Computed values

## a free-standing (001) film of 6 cation layers cut from polar orthorhombic (Pca21) ZrO2, polar axis c, with 2 × (F⁻ added on the positive face and O replaced by F on the negative face) per 27 Å² cell, faces named by its polarization as cut
r2SCAN+rVV10 results
remark: not checked against measurements; the film left that phase as it relaxed, and what it became depends on the search
effective coordination number in cation layer 1 (counted from the polarization's positive face): 6.0
effective coordination number in cation layer 2 (counted from the polarization's positive face): 6.7
effective coordination number in cation layer 3 (counted from the polarization's positive face): 6.7
effective coordination number in cation layer 4 (counted from the polarization's positive face): 6.7
effective coordination number in cation layer 5 (counted from the polarization's positive face): 6.7
effective coordination number in cation layer 6 (counted from the polarization's positive face): 6.0

## unsupported (100) nanosheet comprising 7 cationic layers of orthorhombic Pca21-HfO2, polar axis c, bare
r2SCAN+rVV10 results
remark: not checked against measurements
effective coordination number in cation layer 1 (counted from the surface, mean of both faces): 4.9
effective coordination number in cation layer 2 (counted from the surface, mean of both faces): 6.2
effective coordination number in cation layer 3 (counted from the surface, mean of both faces): 6.6
effective coordination number in cation layer 4 (counted from the surface, mean of both faces): 6.7